DFT results

## HgCd2Te3 [Cc]
r2SCAN results
net magnetic moment: 0.00 μB per atom

## Mg4GaAl3Cr4S16 [P2/m]
r2SCAN results
calculated band gap: 2.07 eV

## ordered AgGaTe₀.₅S₁.₅ [C2]
r²SCAN+rVV10 results
calculated band gap: 1.35 eV

## Ga₂AlN₃ [Imm2], v_{N}⁰ defect, N-rich growth conditions
r2SCAN results
formation energy: 4.57 eV

## Ga₂S₅ [C2/m]
r²SCAN+rVV10 results
formation energy: -0.43 eV per atom

## CsPd₂Te₃ [P-3m1]
r2SCAN results
net magnetic moment: 0.00 μB per atom

## CaRhSb [Pnma]
r²SCAN+rVV10 results
mean energy of a set of vacancies: 1.43 eV

## Pa2Mo [I4/mmm]
RPBE results
adsorption energy of H by RPBE: -0.64 eV
adsorption energy of OH by RPBE: -1.369 eV
adsorption energy of H less that of OH by RPBE: 0.73 eV